Relaxed structures from a DFT study of interstitial O near the interface of SiO2 on Si0.75Ge0.25(110) strained to Si

They can include metastable forms and reference structures, such as a clean host or a free molecule. Learned potentials proposed many of the starting structures, and made any amorphous part.

A periodic cell (Ge24H6O74Si128, charge -1, net moment 1 μB), relaxed in r2SCAN:
232
Lattice="10.8886 0 0 0 11.5491 0 -0.1192 0.8476 31.2664" pbc="T T T"
Si 1.49 0.312 0.619
Si 7.929 2.151 0.639
Si 1.504 4.09 0.551
Si 7.969 6.068 0.637
Si 2.861 6.026 0.685
Si 1.464 7.891 0.656
Si 2.728 9.872 0.697
Si 6.631 0.204 0.845
Si 2.892 2.194 0.776
Si 6.682 4.126 0.84
Si 6.715 8.026 0.847
Si 8.076 9.925 0.809
Si 9.499 2.187 2.446
Si 0.008 0.289 2.502
Si 0.021 4.103 2.451
Si 9.502 6.009 2.46
Ge 0.021 7.936 2.573
Si 9.545 9.91 2.618
Si 4.031 6.034 2.713
Si 3.992 9.891 2.682
Si 5.351 0.232 2.774
Si 4.046 2.165 2.782
Ge 5.402 4.106 2.812
Ge 5.397 7.98 2.793
Si 1.246 0.253 4.532
Si 8.173 2.175 4.454
Si 1.295 4.144 4.478
Si 8.21 6.026 4.488
Si 6.8 0.273 4.598
Ge 2.619 2.181 4.64
Si 2.675 6.029 4.605
Si 1.308 7.925 4.609
Ge 2.65 9.885 4.624
Ge 8.195 9.887 4.6
Si 6.871 4.112 4.651
Si 6.838 7.928 4.66
Si -0.02 0.228 6.502
Si 5.484 0.241 6.542
Ge 9.487 2.159 6.468
Ge 0.001 4.138 6.486
Si 4.107 6.033 6.489
Si 9.512 6.072 6.451
Si -0.011 7.961 6.549
Si 4.106 9.888 6.533
Ge 4.104 2.195 6.577
Si 5.494 4.132 6.55
Si 5.457 7.959 6.556
Si 9.531 9.875 6.573
Si 1.38 4.097 8.447
Ge 8.146 6.048 8.409
Ge 1.375 0.263 8.458
Si 6.823 0.26 8.465
Si 2.737 2.21 8.519
Si 8.153 2.185 8.461
Si 6.798 4.091 8.482
Ge 2.749 6.042 8.458
Si 1.369 7.989 8.463
Si 6.778 8.001 8.499
Si 2.765 9.865 8.463
Si 8.174 9.889 8.493
Si 9.551 2.202 10.36
Si 0.056 4.08 10.376
Ge 9.611 6.045 10.357
Si 4.106 6.082 10.419
Si 0.061 8.014 10.429
Si 5.464 7.976 10.449
Si 4.079 9.862 10.415
Si 9.568 9.902 10.395
Si 0.012 11.825 10.434
Ge 5.445 11.818 10.417
Si 4.042 2.197 10.45
Ge 5.445 4.119 10.451
Si 8.208 2.228 12.283
Si 1.348 4.106 12.345
Ge 8.216 6.021 12.339
Si 6.849 7.952 12.349
Si 6.879 11.877 12.319
Si 2.711 2.191 12.383
Si 6.81 4.1 12.405
Ge 2.709 6.066 12.35
Si 1.344 8.027 12.411
Si 2.754 9.901 12.354
Ge 8.211 9.9 12.359
Si 1.385 11.808 12.355
Si 4.306 9.923 14.123
Si 5.546 11.892 14.221
Si 4.083 2.167 14.297
Ge 9.546 2.226 14.255
Si 5.444 4.078 14.337
Si 0.041 4.16 14.302
Ge 4.132 6.089 14.329
Si 9.561 6.068 14.296
Si 5.564 7.984 14.291
Ge 0.036 11.78 14.344
Si -0.008 7.994 14.359
Si 9.501 9.873 14.37
O 3.648 9.914 15.619
Si 1.481 4.117 16.163
Ge 8.096 6.063 16.189
Si 6.752 11.822 16.24
Si 2.785 2.163 16.261
Ge 8.218 2.18 16.283
Si 6.764 4.092 16.272
Si 2.744 6.071 16.273
Si 8.096 9.917 16.266
Ge 1.233 7.948 16.432
Si 6.7 8.032 16.378
Si 1.259 11.918 16.398
Si 2.474 9.951 16.744
Si 0.19 4.195 18.081
Si 9.496 5.928 18.072
Si 4.113 2.193 18.209
Si 9.653 2.331 18.222
Si 5.441 4.121 18.231
Si 4.039 6.008 18.212
Si 9.398 9.971 18.203
Si 5.422 11.793 18.199
Si 10.611 7.951 18.304
Si -0.066 11.831 18.341
Si 5.279 7.972 18.379
Si 3.941 10 18.578
H 3.192 2.189 19.387
O 8.596 2.766 19.414
O 8.555 5.505 19.366
O 1.043 4.343 19.507
O 6.432 11.74 19.512
O 6.345 4.109 19.625
O 3.112 5.987 19.579
O 8.493 10.08 19.588
O 0.926 11.555 19.636
O 6.113 7.689 19.805
Si 7.925 4.137 19.956
O 3.249 10.348 20.049
Si 1.917 5.339 20.441
Si 7.397 10.87 20.464
Si 0.279 7.92 20.566
Si 1.784 10.663 20.683
O 1.023 6.545 21.042
O 1.097 9.245 21.029
H 9.865 7.965 21.257
Si 6.1 8.207 21.33
O 6.606 9.746 21.325
O 8.24 4.149 21.519
O 8.066 11.906 21.512
O 2.508 4.498 21.68
O 4.62 8.21 22.009
O 1.843 11.485 22.061
O 6.987 7.239 22.305
O 3.115 2.094 22.629
O 4.961 3.989 22.592
Si 3.366 3.69 22.752
Si 7.713 0.848 23.01
O 6.629 2.036 23.031
Si 8.715 4.623 22.965
O 9.184 6.181 23.032
Si 2.081 1.008 23.234
O 9.958 3.743 23.471
Si 8.1 7.299 23.496
Si 6.091 3.432 23.625
Si 4.442 8.348 23.613
O 0.74 1.762 23.726
O 8.418 8.892 23.672
O 9.066 1.278 23.754
O 7.029 11.189 23.806
O 7.367 4.402 23.859
O 3.2 9.293 23.99
Si 10.207 2.319 24.203
O 4.123 6.874 24.228
O 5.814 8.947 24.25
O 2.941 4.074 24.278
Si 7.224 9.731 24.423
O 2.69 11.79 24.528
H 0.364 9.216 24.833
O 0.782 10.079 24.852
Si 2.381 10.267 24.997
O 5.341 3.279 25.064
O 7.819 6.875 25.058
Si 3.893 3.809 25.573
O 10.091 2.545 25.806
Si 3.612 6.706 25.76
O 2.007 6.969 25.851
O 7.581 9.931 25.987
O 10.29 7.169 26.117
O 9.063 4.901 26.346
O 4.001 5.242 26.329
Si 8.807 6.496 26.29
O 3.25 2.69 26.523
O 2.853 10.007 26.529
H 6.665 12.265 26.508
O 4.378 7.848 26.594
Si 0.803 7.035 26.928
Si 9.441 3.455 26.972
Si 6.76 10.897 27.016
O 5.296 10.283 27.206
Si 4.066 9.27 27.304
O 8.104 2.808 27.623
O 8.139 7.059 27.644
O 1.364 1.307 27.785
Si 2.64 2.278 27.95
O 0.871 5.746 27.87
O 1.008 8.298 27.899
O 10.456 3.591 28.228
O 7.472 10.879 28.465
O 9.859 12.03 28.547
O 2.163 3.626 28.717
O 9.681 9.428 28.707
O 3.733 1.48 28.84
Si 0.783 4.463 28.829
O 7.375 4.961 28.912
O 3.843 8.877 28.86
Si 7.434 3.362 28.993
Si 7.424 6.559 28.999
Si 0.534 12.124 28.961
O 5.909 2.853 29.067
O 5.916 7.152 29.077
Si 0.354 9.181 29.066
O 1.109 10.615 29.121
Si 8.933 10.812 29.102
Si 4.793 2.062 29.916
Si 4.762 7.983 29.861
O 8.293 2.912 30.301
O 8.319 6.981 30.292
O 0.661 1.332 30.387
O 0.549 4.879 30.371
O 0.474 8.512 30.526
O 3.784 6.966 30.655
O 8.875 10.9 30.707
O 5.523 0.902 30.769
H 3.546 10.739 30.818
O 3.987 3.047 30.91
O 5.514 8.998 30.864
H 5.594 5.019 30.983

A periodic cell (Ge24H6O74Si128), relaxed in r2SCAN:
232
Lattice="10.8886 0 0 0 11.5491 0 -0.1192 0.8476 31.2664" pbc="T T T"
Si 1.51 4.104 0.538
Si 1.489 0.324 0.608
Si 7.929 2.159 0.627
Si 7.965 6.076 0.624
Si 2.862 6.043 0.673
Si 1.459 7.902 0.65
Si 2.723 9.883 0.694
Si 6.63 0.212 0.847
Si 2.895 2.204 0.761
Si 6.68 4.133 0.83
Si 6.713 8.036 0.833
Si 8.076 9.935 0.801
Si 9.494 2.199 2.445
Si 0.018 4.118 2.444
Si 0.003 0.301 2.495
Si 9.495 6.021 2.455
Ge 0.014 7.948 2.567
Si 9.541 9.922 2.614
Si 4.029 6.048 2.704
Si 3.987 9.903 2.682
Si 5.344 0.246 2.774
Si 4.042 2.179 2.776
Ge 5.399 4.12 2.802
Ge 5.396 7.994 2.784
Si 1.238 0.266 4.53
Si 8.16 2.189 4.454
Si 1.284 4.154 4.476
Si 8.199 6.038 4.482
Si 6.784 0.285 4.606
Ge 2.612 2.194 4.634
Si 6.855 4.124 4.648
Si 2.667 6.042 4.593
Si 1.298 7.938 4.603
Ge 2.643 9.896 4.624
Ge 8.183 9.899 4.591
Si 6.824 7.941 4.659
Si 5.457 0.25 6.548
Si 10.85 0.238 6.495
Ge 9.465 2.163 6.467
Ge -0.023 4.144 6.478
Si 5.47 4.137 6.545
Si 4.081 6.035 6.493
Si 9.495 6.081 6.453
Si 10.861 7.972 6.541
Si 4.082 9.891 6.548
Ge 4.077 2.201 6.577
Si 5.434 7.964 6.557
Si 9.511 9.883 6.567
Ge 8.123 6.053 8.412
Ge 1.347 0.257 8.452
Si 6.791 0.255 8.478
Si 2.701 2.212 8.514
Si 8.124 2.18 8.455
Si 1.334 4.098 8.459
Si 6.774 4.093 8.483
Ge 2.717 6.039 8.461
Si 1.338 7.985 8.466
Si 6.748 7.995 8.511
Si 2.738 9.863 8.486
Si 8.146 9.887 8.484
Si 4.011 2.192 10.446
Si 9.492 2.172 10.377
Si -0.012 4.074 10.386
Ge 9.543 6.05 10.387
Si 4.074 6.073 10.42
Si 0.021 8.004 10.422
Si 9.518 9.887 10.397
Si -0.031 11.806 10.416
Ge 5.402 11.805 10.43
Ge 5.417 4.114 10.45
Si 5.43 7.972 10.466
Si 4.038 9.849 10.453
Si 8.137 2.172 12.305
Si 1.321 4.086 12.323
Si 1.348 11.792 12.334
Si 2.682 2.174 12.374
Si 6.79 4.072 12.401
Ge 2.682 6.046 12.35
Ge 8.137 6.035 12.375
Si 1.315 8.006 12.399
Si 6.746 7.977 12.423
Si 2.711 9.887 12.4
Ge 8.152 9.89 12.358
Si 6.771 11.822 12.385
Ge 9.522 2.199 14.238
Si 4.065 2.15 14.277
Si 5.449 4.041 14.325
Si 0.016 4.132 14.264
Ge 4.127 6.04 14.315
Si 9.524 6.035 14.306
Si 10.825 7.97 14.315
Si 9.464 9.867 14.345
Ge 0.017 11.766 14.316
Si 5.423 11.806 14.313
Si 5.434 8.015 14.384
Si 4.033 9.896 14.371
Si 1.485 4.007 16.09
Si 2.784 2.113 16.227
Ge 8.076 6.029 16.198
Si 8.062 9.911 16.239
Ge 8.235 2.166 16.279
Si 6.765 4.045 16.273
Si 2.969 5.737 16.342
Si 1.355 11.844 16.3
Si 6.745 11.823 16.259
Si 6.701 8.003 16.379
Ge 1.038 8.287 16.429
Si 2.712 9.969 16.354
O 2.03 6.907 16.972
Si 0.247 4.225 18.019
Si 9.512 5.925 18.056
Si 4.086 2.129 18.189
Si 9.763 2.318 18.152
Si 9.313 10.042 18.198
Si -0.005 11.792 18.233
Si 5.41 11.756 18.206
Si 5.565 3.948 18.309
Si 4.243 5.814 18.291
Si 10.478 8.059 18.331
Si 5.31 7.892 18.36
Si 3.988 9.907 18.366
O 8.605 5.404 19.341
H 3.16 2.129 19.362
O 1.109 4.352 19.433
O 8.825 2.664 19.459
O 3.261 5.87 19.61
O 8.425 10.24 19.564
O 0.89 11.561 19.595
O 6.303 11.784 19.593
O 6.509 3.828 19.655
O 6.136 7.733 19.801
O 3.144 10.229 19.761
Si 8.08 4.005 19.977
Si 1.974 5.326 20.404
Si 0.291 7.947 20.549
Si 7.333 10.943 20.506
Si 1.798 10.648 20.58
O 1.093 6.579 20.915
O 1.087 9.273 21.033
H 9.903 7.924 21.288
Si 6.11 8.226 21.336
O 6.613 9.765 21.352
O 8.387 4.08 21.533
O 8.014 11.972 21.541
O 2.454 4.503 21.702
O 1.997 11.496 21.932
O 4.625 8.213 22.001
O 7.002 7.248 22.294
O 3.122 2.121 22.631
O 4.939 4.036 22.601
Si 3.347 3.716 22.766
Si 8.768 4.622 22.983
O 9.202 6.191 23.021
Si 7.678 0.887 23.05
O 6.571 2.052 23.07
Si 2.098 0.991 23.162
O 10.013 3.776 23.544
Si 8.11 7.299 23.493
O 0.712 1.694 23.63
Si 6.076 3.476 23.628
Si 4.445 8.344 23.608
O 8.42 8.893 23.681
O 9.027 1.341 23.781
O 7.379 4.42 23.816
O 7.033 11.2 23.833
O 3.197 9.279 23.98
Si 10.234 2.313 24.205
O 4.133 6.871 24.227
O 5.817 8.95 24.24
O 2.924 4.088 24.296
Si 7.225 9.733 24.431
O 2.675 11.773 24.47
H 0.357 9.203 24.82
O 0.772 10.068 24.824
O 7.827 6.861 25.05
Si 2.371 10.261 24.971
O 5.347 3.353 25.078
Si 3.885 3.839 25.587
O 10.155 2.522 25.818
Si 3.61 6.728 25.759
O 2.008 7.006 25.842
O 7.57 9.92 26
O 10.292 7.162 26.115
O 9.08 4.883 26.33
Si 8.814 6.479 26.28
O 3.973 5.267 26.352
H 6.689 0.727 26.501
O 3.263 2.701 26.533
O 2.842 10.023 26.509
O 4.383 7.876 26.582
Si 0.808 7.043 26.922
Si 9.471 3.442 26.962
Si 6.756 10.909 27.013
O 5.28 10.322 27.202
Si 4.06 9.296 27.289
O 8.128 2.804 27.616
O 8.144 7.04 27.635
O 1.37 1.312 27.787
O 0.899 5.746 27.855
O 1 8.299 27.906
Si 2.646 2.282 27.953
O 10.468 3.599 28.232
O 7.463 10.89 28.468
O 9.858 12.037 28.542
O 2.171 3.625 28.734
O 9.671 9.435 28.711
O 3.734 1.479 28.848
Si 0.797 4.473 28.822
O 3.844 8.895 28.847
O 7.366 4.955 28.917
Si 7.448 3.356 28.981
Si 7.422 6.554 28.988
Si 0.531 12.13 28.955
O 5.927 2.834 29.063
O 5.919 7.158 29.073
Si 0.344 9.187 29.065
O 1.102 10.62 29.127
Si 8.927 10.823 29.096
Si 4.763 7.997 29.843
Si 4.801 2.06 29.913
O 8.303 2.914 30.299
O 8.317 6.979 30.285
O 0.653 1.338 30.385
O 0.555 4.9 30.364
O 0.461 8.522 30.531
O 3.783 6.984 30.647
O 8.874 10.918 30.704
O 5.519 0.901 30.78
H 3.549 10.744 30.822
O 4.004 3.052 30.912
O 5.512 9.009 30.856
H 5.585 5.029 30.98

A periodic cell (Ge24H6O74Si128), relaxed in r2SCAN:
232
Lattice="10.8886 0 0 0 11.5491 0 -0.1192 0.8476 31.2664" pbc="T T T"
Si 1.516 4.107 0.539
Si 1.503 0.328 0.604
Si 7.946 2.168 0.627
Si 7.984 6.082 0.622
Si 2.872 6.046 0.67
Si 1.472 7.908 0.652
Si 2.739 9.888 0.691
Si 2.908 2.212 0.763
Si 6.697 4.141 0.829
Si 6.73 8.041 0.832
Si 8.091 9.941 0.803
Si 6.652 0.221 0.862
Si 9.515 2.209 2.442
Si 0.024 0.311 2.494
Si 0.036 4.127 2.45
Si 9.515 6.032 2.452
Ge 0.036 7.956 2.574
Si 9.563 9.93 2.61
Si 4.041 6.056 2.701
Si 4.004 9.911 2.679
Si 5.359 0.256 2.781
Si 4.054 2.188 2.779
Ge 5.413 4.129 2.798
Ge 5.411 8.001 2.779
Si 8.18 2.2 4.449
Si 1.257 0.277 4.529
Si 1.303 4.166 4.482
Si 8.22 6.049 4.477
Si 6.804 0.296 4.608
Ge 2.63 2.206 4.639
Si 6.876 4.136 4.639
Si 2.685 6.053 4.594
Si 1.318 7.949 4.609
Si 6.846 7.952 4.649
Ge 2.662 9.908 4.622
Ge 8.204 9.91 4.586
Si -0.019 0.252 6.493
Si 5.48 0.263 6.549
Ge 9.484 2.176 6.463
Ge -0.003 4.158 6.484
Si 5.495 4.151 6.536
Si 4.106 6.048 6.487
Si 9.514 6.094 6.451
Si -0.009 7.985 6.546
Si 5.458 7.977 6.545
Si 4.106 9.903 6.543
Ge 4.104 2.216 6.573
Si 9.531 9.896 6.564
Ge 1.385 0.276 8.437
Ge 8.143 6.068 8.409
Si 6.809 0.271 8.48
Si 2.732 2.231 8.509
Si 8.144 2.194 8.451
Si 1.361 4.113 8.463
Si 6.793 4.108 8.476
Ge 2.743 6.057 8.454
Si 1.362 8.001 8.47
Si 6.769 8.012 8.497
Si 2.763 9.877 8.479
Si 8.167 9.905 8.481
Si 0.019 0.281 10.399
Si 9.529 2.179 10.36
Si 0.013 4.088 10.39
Ge 5.432 4.128 10.441
Si 4.092 6.094 10.417
Ge 9.575 6.065 10.377
Si 0.045 8.024 10.429
Si 5.45 8 10.447
Si 9.567 9.924 10.374
Ge 5.42 11.821 10.434
Si 4.026 2.207 10.452
Si 4.049 9.87 10.454
Si 8.18 2.171 12.285
Si 1.324 4.099 12.345
Ge 2.667 6.069 12.336
Si 6.848 8.054 12.338
Ge 8.234 9.954 12.338
Si 2.69 2.189 12.381
Si 6.852 4.07 12.354
Ge 8.163 6.062 12.354
Si 1.313 8.034 12.426
Si 2.72 9.908 12.407
Si 1.351 11.81 12.353
Si 6.787 11.841 12.391
Ge 4.39 6.077 14.049
Si 4.063 2.169 14.288
Ge 9.52 2.221 14.25
Si 5.518 4.002 14.268
Si -0.001 4.164 14.283
Si 9.52 6.073 14.301
Si 5.561 8.11 14.276
Si 5.421 11.818 14.323
Si -0.042 7.99 14.372
Si 4.039 9.898 14.377
Si 9.478 9.878 14.375
Ge 0.02 11.786 14.35
O 3.86 6.351 15.745
Si 1.422 4.091 16.147
Si 2.772 2.179 16.246
Ge 8.072 6.059 16.197
Ge 8.202 2.215 16.279
Si 6.72 4.107 16.282
Si 8.053 9.905 16.262
Si 1.368 11.841 16.33
Si 6.754 11.839 16.262
Ge 1.192 8.006 16.444
Si 6.66 8.007 16.375
Si 2.701 9.891 16.378
Si 2.536 6.052 16.638
Si 0.193 4.218 18.102
Si 9.491 5.947 18.076
Si 4.082 2.181 18.205
Si 9.677 2.338 18.196
Si 9.359 10.01 18.187
Si 5.424 11.807 18.206
Si 5.395 4.114 18.258
Si 10.568 8.015 18.313
Si -0.033 11.816 18.257
Si 5.238 7.928 18.38
Si 3.99 9.972 18.38
Si 3.943 5.971 18.473
H 3.141 2.155 19.366
O 8.608 2.73 19.391
O 8.55 5.485 19.353
O 1.123 4.412 19.471
O 6.356 4.068 19.611
O 8.471 10.184 19.566
O 0.838 11.576 19.636
O 6.365 11.779 19.561
O 6.1 7.711 19.796
O 3.119 10.287 19.76
Si 7.936 4.103 19.942
O 3.268 5.916 19.972
Si 7.367 10.913 20.482
Si 1.89 5.33 20.575
Si 0.241 7.948 20.577
Si 1.768 10.654 20.591
O 0.955 6.559 21.046
O 1.089 9.255 21.025
H 9.824 8.016 21.259
Si 6.086 8.22 21.328
O 6.608 9.753 21.319
O 8.27 4.114 21.497
O 8.031 11.943 21.534
O 2.279 4.436 21.85
O 4.605 8.23 22.004
O 1.961 11.474 21.96
O 6.97 7.244 22.295
O 4.861 4.023 22.62
O 3.102 2.08 22.696
Si 3.28 3.678 22.841
Si 8.7 4.623 22.948
Si 7.645 0.877 23.027
O 6.553 2.059 23.014
O 9.166 6.184 23
Si 2.049 0.962 23.193
O 9.934 3.746 23.484
Si 8.089 7.303 23.484
O 0.66 1.686 23.616
Si 6.035 3.464 23.609
Si 4.428 8.338 23.612
O 8.392 8.9 23.661
O 8.975 1.316 23.805
O 7.322 4.431 23.801
O 6.97 11.197 23.8
O 3.176 9.266 23.994
Si 10.182 2.307 24.187
O 4.126 6.86 24.231
O 5.798 8.94 24.249
O 2.895 4.049 24.378
Si 7.199 9.74 24.414
O 2.594 11.744 24.511
H 0.334 9.121 24.88
O 0.738 9.991 24.859
O 7.835 6.871 25.048
Si 2.331 10.221 24.996
O 5.343 3.311 25.075
Si 3.905 3.815 25.63
O 10.137 2.538 25.797
Si 3.629 6.712 25.772
O 2.026 6.982 25.869
O 7.563 9.945 25.976
O 10.308 7.157 26.115
O 9.077 4.888 26.329
Si 8.823 6.485 26.276
O 4.018 5.258 26.368
H 6.671 0.742 26.502
O 2.826 9.992 26.527
O 3.315 2.683 26.597
O 4.399 7.867 26.587
Si 0.816 7.029 26.937
Si 9.465 3.445 26.956
Si 6.748 10.919 27.002
O 5.273 10.325 27.189
Si 4.065 9.287 27.291
O 8.123 2.804 27.611
O 8.157 7.043 27.634
O 1.377 1.304 27.797
O 0.896 5.732 27.869
O 0.998 8.283 27.925
Si 2.653 2.268 27.993
O 10.465 3.587 28.226
O 7.462 10.889 28.453
O 9.859 12.033 28.534
O 9.668 9.431 28.712
O 2.164 3.612 28.763
Si 0.788 4.458 28.834
O 3.723 1.461 28.905
O 7.368 4.955 28.911
O 3.857 8.892 28.851
Si 7.446 3.356 28.977
Si 7.435 6.554 28.985
Si 0.53 12.123 28.959
O 5.926 2.828 29.061
O 5.934 7.162 29.073
Si 0.339 9.182 29.074
O 1.099 10.613 29.132
Si 8.924 10.822 29.087
Si 4.779 7.999 29.846
Si 4.814 2.061 29.934
O 8.304 2.916 30.294
O 8.333 6.975 30.282
O 0.65 1.333 30.389
O 0.542 4.889 30.375
O 0.454 8.527 30.546
O 3.802 6.985 30.652
O 8.87 10.926 30.695
O 5.541 0.907 30.798
H 3.565 10.747 30.819
O 4.031 3.068 30.93
O 5.529 9.014 30.854
H 5.608 5.039 30.976

A periodic cell (Ge24H6O74Si128), relaxed in r2SCAN:
232
Lattice="10.8886 0 0 0 11.5491 0 -0.1192 0.8476 31.2664" pbc="T T T"
Si 1.508 4.106 0.54
Si 1.486 0.326 0.604
Si 7.922 2.164 0.638
Si 7.958 6.079 0.632
Si 1.453 7.905 0.641
Si 2.859 6.045 0.668
Si 2.717 9.885 0.692
Si 2.891 2.206 0.766
Si 6.671 4.137 0.834
Si 6.71 8.042 0.831
Si 8.076 9.941 0.796
Si 6.629 0.215 0.857
Si 9.487 2.204 2.449
Si 0.009 4.123 2.441
Si -0.005 0.305 2.49
Si 9.486 6.026 2.458
Ge 0.007 7.951 2.56
Si 9.534 9.925 2.611
Si 4.019 6.057 2.699
Si 3.975 9.907 2.682
Si 5.332 0.25 2.776
Si 4.031 2.184 2.782
Ge 5.385 4.127 2.803
Ge 5.387 8.002 2.779
Si 1.223 0.273 4.528
Si 8.143 2.195 4.451
Si 1.27 4.162 4.471
Si 8.182 6.045 4.481
Si 6.769 0.29 4.606
Ge 2.596 2.201 4.635
Si 6.839 4.13 4.65
Si 2.652 6.05 4.583
Si 1.283 7.945 4.598
Ge 2.627 9.903 4.621
Ge 8.17 9.907 4.586
Si 6.81 7.95 4.658
Si 10.829 0.247 6.491
Si 5.436 0.257 6.544
Ge 9.444 2.17 6.464
Si 5.451 4.145 6.547
Ge 10.844 4.151 6.467
Si 4.064 6.043 6.478
Si 9.473 6.088 6.451
Si 10.837 7.98 6.531
Si 4.06 9.899 6.547
Ge 4.057 2.209 6.578
Si 5.414 7.974 6.554
Si 9.49 9.892 6.564
Si 8.099 2.188 8.449
Si 1.309 4.107 8.445
Ge 2.691 6.05 8.433
Ge 8.098 6.062 8.408
Ge 1.32 0.27 8.453
Si 6.763 0.265 8.474
Si 2.676 2.223 8.512
Si 6.751 4.102 8.49
Si 1.31 7.994 8.454
Si 6.725 8.007 8.51
Si 2.707 9.873 8.479
Si 8.121 9.9 8.479
Si 3.981 2.203 10.448
Si 9.458 2.183 10.374
Si 10.847 4.082 10.367
Si 4.048 6.082 10.381
Ge 9.518 6.061 10.381
Si -0.009 8.02 10.409
Si 3.999 9.857 10.448
Si 9.489 9.903 10.393
Ge 5.361 11.809 10.418
Si 10.832 11.821 10.421
Ge 5.389 4.123 10.459
Si 5.398 7.987 10.46
Si 8.075 2.174 12.287
Si 1.284 4.095 12.303
Ge 2.642 6.062 12.286
Si 1.322 11.806 12.344
Si 2.657 2.19 12.382
Si 6.748 4.093 12.427
Ge 8.097 6.053 12.358
Si 1.281 8.022 12.382
Si 6.717 7.995 12.416
Si 2.687 9.9 12.409
Ge 8.127 9.907 12.357
Si 6.724 11.824 12.37
Ge 9.442 2.173 14.217
Si 10.779 4.109 14.186
Ge 4.072 6.078 14.246
Si 4.045 2.177 14.291
Si 9.481 6.062 14.281
Si 10.805 7.99 14.31
Si 9.445 9.875 14.346
Ge -0.002 11.776 14.335
Si 5.408 11.832 14.32
Si 5.408 4.081 14.371
Si 5.414 8.031 14.385
Si 4.027 9.918 14.379
Si 1.331 4.037 15.994
Si 2.513 6.001 16
Si 2.764 2.188 16.238
Ge 8.069 6.046 16.201
Ge 8.214 2.209 16.297
Si 6.723 4.09 16.34
Ge 1.237 7.995 16.315
Si 8.063 9.913 16.254
Si 1.38 11.833 16.305
Si 6.752 11.841 16.259
Si 6.683 8.016 16.389
Si 2.715 9.899 16.368
O 3.322 5.669 17.369
Si 0.263 4.236 18.023
Si 9.516 5.913 18.054
Si 4.084 2.199 18.218
Si 9.79 2.315 18.157
Si 9.401 9.981 18.165
Si 0.013 11.782 18.224
Si 5.433 11.815 18.206
Si 10.637 7.969 18.25
Si 5.561 4.022 18.428
Si 5.356 7.992 18.425
Si 4.005 9.974 18.388
Si 4.287 5.95 18.625
O 8.576 5.409 19.321
H 3.152 2.135 19.384
O 1.237 4.451 19.356
O 8.842 2.661 19.455
O 6.409 11.765 19.538
O 8.528 10.175 19.557
O 0.876 11.56 19.611
O 6.537 3.804 19.742
O 6.256 7.803 19.821
O 3.147 10.269 19.78
Si 8.117 4.003 19.993
O 3.352 5.989 19.959
Si 1.972 5.343 20.501
Si 0.286 7.924 20.523
Si 7.435 10.934 20.469
Si 1.784 10.644 20.591
O 1.014 6.544 20.998
O 1.091 9.246 21.009
H 9.849 7.958 21.172
Si 6.18 8.276 21.36
O 6.694 9.808 21.369
O 8.527 4.097 21.524
O 8.098 11.984 21.502
O 2.345 4.414 21.759
O 4.681 8.266 21.997
O 1.955 11.472 21.96
O 7.036 7.277 22.324
O 4.906 4.028 22.573
O 3.142 2.074 22.657
Si 3.325 3.674 22.785
Si 7.711 0.91 22.999
O 6.6 2.076 22.983
Si 8.806 4.652 22.991
O 9.235 6.223 23.043
Si 2.085 0.971 23.183
Si 8.139 7.324 23.523
O 0.719 1.714 23.644
Si 6.081 3.483 23.57
O 10.029 3.817 23.611
Si 4.478 8.369 23.604
O 7.37 4.452 23.744
O 8.448 8.917 23.715
O 9.035 1.382 23.763
O 7.062 11.232 23.795
O 3.213 9.283 23.972
Si 10.243 2.334 24.224
O 4.166 6.888 24.213
O 5.838 8.989 24.248
O 2.932 4.058 24.318
Si 7.246 9.778 24.428
O 2.648 11.757 24.498
H 0.364 9.152 24.826
O 0.774 10.019 24.827
O 5.378 3.337 25.034
Si 2.368 10.235 24.977
O 7.842 6.865 25.07
Si 3.929 3.825 25.584
Si 3.647 6.726 25.747
O 10.154 2.504 25.84
O 2.043 6.996 25.848
O 7.578 9.988 25.996
O 10.317 7.14 26.108
O 9.077 4.872 26.342
O 4.029 5.265 26.328
Si 8.834 6.471 26.293
H 6.634 0.764 26.515
O 2.849 9.996 26.511
O 3.329 2.696 26.553
O 4.418 7.871 26.575
Si 0.832 7.033 26.919
Si 9.473 3.433 26.978
Si 6.745 10.946 27.02
O 5.286 10.319 27.22
Si 4.074 9.283 27.29
O 8.13 2.797 27.633
O 8.175 7.039 27.65
O 1.39 1.314 27.775
O 0.921 5.739 27.854
O 0.996 8.295 27.899
Si 2.67 2.279 27.955
O 10.476 3.597 28.24
O 7.467 10.932 28.467
O 9.871 12.05 28.535
O 2.186 3.621 28.73
O 9.669 9.452 28.701
Si 0.811 4.468 28.823
O 3.844 8.874 28.843
O 3.738 1.469 28.866
O 7.373 4.955 28.921
Si 0.547 12.134 28.943
Si 7.448 3.356 28.993
Si 7.436 6.553 28.996
O 5.925 2.839 29.074
O 5.932 7.158 29.074
Si 0.342 9.192 29.053
O 1.109 10.62 29.111
Si 8.932 10.844 29.091
Si 4.768 7.989 29.843
Si 4.803 2.061 29.925
O 8.301 2.916 30.312
O 8.323 6.978 30.297
O 0.669 1.342 30.373
O 0.563 4.898 30.361
O 0.455 8.53 30.521
O 3.79 6.976 30.649
O 8.876 10.932 30.7
O 5.522 0.901 30.789
H 3.546 10.746 30.822
O 4.004 3.054 30.922
O 5.509 9.01 30.852
H 5.583 5.03 30.98
